Computed values

ordered In0.5Al0.5P0.5As0.5 (11-20) (space group R3m), t_film = 6.2 Å / DFT-PBE / average distance from each atom to its closest neighbor: 2.452 Å / distance between the top and bottom atomic planes of the slab: 4.891 Å / minimum interatomic distance: 2.359 Å
RuTeSe (010) (space group Pmn21), t_film = 6.2 Å / DFT-PBEsol / work function φ: 4.74 eV
NbMnB2 (space group Amm2), (010) surface, 4.8 Å film / DFT-PBE / average distance from each atom to its closest neighbor: 1.988 Å / distance between the top and bottom atomic planes of the slab: 3.138 Å / minimum interatomic distance: 1.700 Å
PtNiGeSi (110) (space group P4mm), t_film = 9.5 Å / DFT-PBE / surface energy σ: 0.64 J m-2
rock-salt TiN (110), t_film = 7.5 Å / DFT-PBEsol / electronic density of states near the Fermi level (within about 0.2 eV): 0.509 states/eV per atom
Si2CGe (space group Cm) / DFT-PBEsol / minimum interatomic distance: 1.904 Å
AlVC2 (space group P63mc), lead substitutional on aluminum, 1-in-8 replacement / TPSS (remark: doubtful) / net spin magnetisation per cell: 0.493 μB / maximum local spin moment: 0.076 μB
CdSc2O4 (space group R3m), zinc substitutional on cadmium (4-fold site), 1-in-4 replacement / DFT-HSE06 / calculated maximum gap around the Fermi energy: 4.758 eV / calculated ε(lowest unoccupied) − ε(highest occupied): 4.758 eV